Calculated properties

RPBE//rev-vdW-DF2 predicts that dissociation of adsorbed C₂H₂ into 2 adsorbed CH on Ir(111) at a C precoverage of 3.9 nm⁻² (in-plane cell area 1.03 nm²) (remark: the search may have missed a lower arrangement of the layer; the barrier may be far too high, as the top wasn't joined to the reactant; no saddle, as the path falls straight to the products) has a top of the proposed energy profile, referenced to the adsorbed reactant of 0.84 eV and an energy at the proposed path's maximum minus that of the non-interacting adsorbed products of 1.07 eV. r2SCAN+rVV10 predicts that Pca2₁ ZrO₂ with Ba on 6.25% and W on 6.25% of the cation sites (zero stress, single Zr₂₈Ba₂W₂O₆₄ SQS, single domain, axis 1 ∥ long axis, axis 3 ∥ P (fluorite reference)) has a C33 (clamped-ion) of 416 GPa. HISS gives a v_O center in beta-Ga₂O₃ in C2/m (O site in a shell of 3 Ga, mean radius 1.87 Å, charge states +1 and 0 with net moments of 1 μB and 0 μB respectively, the +1 state being metastable) (remark: one charge is never the lowest (negative U)) an offset ΔQ of the potential energy curve minima for charge states +1 and 0 of 3.58 amu^½ Å and a max. atomic displacement, +1/0 of 0.27 Å. r2SCAN+rVV10 predicts that 2H-MoSe₂ (P63/mmc) substitutionally doped with nitrogen to 5.0×10²⁰ cm⁻³ (1.56% of the selenium sites) (bulk layered crystal, periodic array of neutral dopants, at the undoped r2SCAN+rVV10 lattice, site symmetry 3m) (remark: not checked against measurements) has an avg. NN bond length at the N atom of 2.000 Å, a magnitude of the N off-centring from the lattice site of 0.77 Å, a supercell magnetic moment per dopant atom of 0.81 μB and an average first-nearest-neighbor (1NN) distance at the host site prior to substitution of 2.530 Å. r2SCAN+rVV10 predicts that a free-standing brookite TiO₂(010) slab with 6 cation layers (Miller indices referred to a 9.2 × 5.4 × 5.1 Å cell, clean surface) (remark: not checked against measurements; the k-mesh can miss a band edge) has an average ionization potential of the two surfaces of 7.58 eV, a mean electron affinity of the two faces of 4.49 eV and a theoretical energy gap (counting any surface states) of 3.09 eV. HSE06-D3//r2SCAN+rVV10 predicts that HCOOH adsorbed on the hydroxylated monoclinic ZrO₂ (1̄11) surface (4.5 bridging OH/nm²) (coverage 0.75 per nm², reacted: split into CHO2 (on Zr) and H (on O), 1 O-H bond opened) (remark: not checked against measurements; other products may be lower) has a reactive chemisorption energy, gas-phase reference (negative = exothermic) of -2.32 eV. PBE0-D3(BJ)/SMD//B3LYP-D4 with no outer waters predicts that the aqueous conversion of [Co(NH3)6]²⁺ (octahedral, quartet) to [Co(NH3)6]²⁺ (octahedral, doublet) (remark: not checked against measurements) has a standard Gibbs energy change at 25 °C of 50.9 kJ/mol. r²SCAN gives an O atom (bonded to 1 Ga and 3 Zn; 2.84 Å from the defect) at an O vacancy (charge +2; the missing O was bonded to 1 In, 1 Ga and 2 Zn; nearest metals Ga at 2.0 Å, Zn at 2.1 Å, Zn at 2.6 Å, In at 2.7 Å and Zn at 3.2 Å) in amorphous phase of In-Ga-Zn-O with 1:1:4 cation stoichiometry (remark: not checked against measurements; a learned potential made the glass; includes a lasting rearrangement of the glass; without the cell's charged background, about 0.2 eV higher per unit of positive charge; with the core hole its sign may differ) an initial-state O 1s core-level shift (CLS) from the mean O binding energy in the defect-free film of 0.07 eV and a change in the atom's initial-state O 1s binding energy on introducing the defect of 0.03 eV. RPA@PBEsol//r2SCAN+rVV10 gives the reaction HF(g) → HF(surface, split or whole) on rearranged form of amorphous SiO2 with OH, after adsorbing 4.1 HF per nm² (1.45 nm² cell) (remark: not checked against measurements; a rebuilt layer, which a real surface needn't reach; one patch of a glass that a learned potential made) a ΔEr averaged over coverage from 0 to this value of -0.82 eV. r2SCAN+rVV10 predicts that the 180° domain wall on (11-20) in wurtzite Zn0.500Mg0.500O (the armchair inversion boundary, one random arrangement of 240 sites) (remark: not checked against measurements) has a domain-wall energy of 187 mJ/m² and a mean ΔEDW,mig (flat wall, single step) of 121 mJ/m². RPBE on r2SCAN+rVV10 geometries gives one Ti atom on defect-free freestanding single-layer 1T-PtS₂ (remark: not checked against measurements; may not be converged; a trap on the path costs more to leave) a penetration barrier through the sheet from the landing site of 0.44 eV. r2SCAN+rVV10 predicts that the reaction B-O + HF → B-F + H-O of one molecule with one B-O bond in B-doped silica glass with B/Si = 4/15 (simulated as Si₃₀B₈O₇₂) (at one 1.37 Å bond picked for a low transition state, with the attacked B bonded to 3 O, and the leaving O to 1 B and 1 Si at an angle of 125° to the bond, in the product) (remark: the glass is a bond-switching model; the attacked bond doesn't fully break) has a Bader effective charge of the B being attacked of 2.46 e, a q_Bader(leaving O) of -1.48 e, a Bader charge q of the F from the incoming molecule of -0.86 e and a q_Bader(transferred H) of 0.68 e. ωB97M-V//r2SCAN+rVV10 gives the ligand transfer F* + Al(CH3)3 → CH3* + AlF(CH3)2, which hands CH3 to a top Al atom (originally bonded to 5 F) on five-coordinate site of α-AlF₃(011̄2) (surface area of 1.92 nm² per cell) (remark: r2SCAN+rVV10 missed its lab check on barriers; a lower path may exist; no saddle was found) an intrinsic barrier from the adsorbed state of 2.53 eV. transition-state theory on r2SCAN+rVV10 gives the reaction MoO2Cl2 → MoO2Cl* + Cl* at a full inhibitor layer of HCOOH (bound by HCOOH → CHO2* + ½ H2; 5.6 per nm²), less one molecule per cell, on pristine TiN(100) (1.78 nm² periodic slab, gas held at 10 Pa) (remark: not checked against measurements; from a constrained structure, not a true saddle; the product can fall back, so it assumes a further step that takes 1 s; with estimated vibrations) a common logarithm of the net per-site reaction rate in s⁻¹ at 250 °C, competition from other reactions ignored of -1.1, a common logarithm of the net per-site reaction rate in s⁻¹ at 400 °C, competition from other reactions ignored of -0.6 and a common logarithm of the net per-site reaction rate in s⁻¹ at 550 °C, competition from other reactions ignored of -1.0. PBE0-D3(BJ) predicts that gaseous SiF3 has a molecular dipole moment of 1.11 D, a HOMO eigenvalue of -7.92 eV, a theoretical H-L gap of 4.48 eV, a zero-point vibrational correction of 22.1 kJ/mol, a S°_298 of 283 J/(mol K) and a harmonic wavenumber of the strongest infrared band of 954 cm⁻¹. CCSD(T)//ωB97X-D3(BJ) predicts that Cl atom elimination from ZrHCl upon gas-phase electron capture to leave the ZrH⁻ anion (remark: not checked against measurements) has a 0 K thermochemical limit for the reaction of 4.36 eV.